Simulation summary

TM gives ScHfMo4 [F-43m, No. 216] a mean density of states in a window of roughly ±0.2 eV centred on E_F of 0.746 states/eV per atom.
r2SCAN meta-GGA gives La4Se5S [Pm] an average volume per atom of 30.1 A^3/atom.
GFN1-xTB (tight binding) predicts that Ga3VO7 [R3m, No. 160] (+1% biaxial strain in the (11-20) plane) has an energy difference ΔE with respect to the unstrained lattice of 1.280 meV/atom and a mean in-plane stress (negative in compression) of 1.730 GPa.
DFT (PBEsol) gives RhCo5 [P4/mmm, No. 123] a total magnetic moment per atom of 1.46 μB per atom.